First-principles data

compound & symmetry & theory & result \\
\hline
LaLuTe3 & No. 62 & r2SCAN+rVV10 & crystal density 7.05 g cm⁻³; E_compound − E_competing phases 4 meV atom⁻¹; atomization energy per atom 4.99 eV atom⁻¹ \\
Cs2AuBi & Cmcm & TASK & computed TASK lowest direct band gap minus fundamental band gap 0.09 eV \\
Ba4Mo2O12Tc & No. 186 & r2SCAN+U & formation enthalpy -2.64 eV atom⁻¹ \\
Pd2SnBi2 & Cmc21 & r2SCAN+rVV10 & mean atomic volume 22.6 Å³ per atom \\